DFT results

OFR2 gives a neutral H interstitial in RbBeF3 [P212121] (40-atom cell, from the pure elements) (remark: doubtful: it includes the strain energy of another functional's geometry) a defect formation energy of 2.3 eV.
r2SCAN predicts that a neutral N interstitial defect in Mg7Au [Fm-3m, cubic] (in the gold-rich limit, using a cell of 64 atoms) (remark: doubtful: the cell's symmetry or starting geometry may have kept it from a lower structure) has a defect formation energy of -1.4 eV.
r2SCAN predicts that a neutral W-on-Ta antisite (3-fold site) in Ta2NbWC3 [R3m, rhombohedral] (28-site supercell, all Δμ = 0 relative to the elemental phases) has a defect formation energy of 0.9 eV.
PBEsol predicts that a neutral vacancy on the Mg sublattice (site 1 of 3) in CaMg6ZnO8 [P4/mmm, tetragonal] (32-site supercell, all Δμ = 0 relative to the elemental phases) (remark: doubtful: it includes the strain energy of another functional's geometry) has a defect formation energy of 8.8 eV.
r²SCAN+SOC predicts that a neutral Pt self-interstitial in Ba2IrPt3Ge4 [P-4m2, tetragonal] (30-site supercell, all Δμ = 0 relative to the elemental phases) (remark: doubtful: it includes the strain energy of another functional's geometry) has a defect formation energy of 1.2 eV.
PET-OMAD-S (machine-learned potential) predicts that a neutral Al self-interstitial in CaAl2Si2 [P63/mmc, hexagonal] (30-site supercell, all Δμ = 0 relative to the elemental phases) has a defect formation energy of 1.0 eV.
HSE06 predicts that a neutral Rh-on-Cu antisite in LaRh2Cu4 [I4/mmm, tetragonal] (28-site supercell, all Δμ = 0 relative to the elemental phases) (remark: doubtful: it includes the strain energy of another functional's geometry) has a defect formation energy of -0.4 eV.
AM05 predicts that a neutral H interstitial in Ta5AlSi2 [I4/mcm] (32-atom cell, from the pure elements) (remark: doubtful: it includes the strain energy of another functional's geometry) has a defect formation energy of -0.6 eV.
r2SCAN predicts that a neutral Mg-on-Al antisite (site 1 of 4) in Mg3LaAl8 [P3, trigonal] (36-site supercell, all Δμ = 0 relative to the elemental phases) has a defect formation energy of 0.3 eV.
r2SCAN gives a neutral Li-on-Ni antisite in Li3SbNi2O6 [C2/m] (36-atom cell, from the pure elements) a defect formation energy of -1.2 eV.
PET-OMat-S (machine-learned potential) predicts that a neutral vacancy on the Ir sublattice (5-fold site) in Zr2Ir3PtSi4 [P-4m2, tetragonal] (40-site supercell, all Δμ = 0 relative to the elemental phases) has a defect formation energy of 2.5 eV.
LDA predicts that a neutral Ga-on-As antisite (site 5 of 6) in Ga3Al2BAs6 [P3m1, trigonal] (48-site supercell, all Δμ = 0 relative to the elemental phases) (remark: doubtful: it includes the strain energy of another functional's geometry) has a defect formation energy of 1.5 eV.
PBEsol predicts that a neutral Hg-on-Cd antisite (site 2 of 2) in Cd2HgS3 [P3m1, trigonal] (24-site supercell, all Δμ = 0 relative to the elemental phases) has a defect formation energy of 0.9 eV.
r2SCAN predicts that a neutral vacancy on the Cu sublattice in kaliochalcite (KH3Cu2S2O10) (36-site supercell, all Δμ = 0 relative to the elemental phases) (remark: doubtful) has a defect formation energy of 3.3 eV.
PBEsol gives a neutral vacancy on the At sublattice in La2Cl5At [Pm, monoclinic] (32-site supercell, all Δμ = 0 relative to the elemental phases) a defect formation energy of 2.6 eV.
r²SCAN+D3(BJ) gives a neutral Ta vacancy in TaMoS4 [P1] (36-atom cell, from the pure elements) a defect formation energy of 7.4 eV.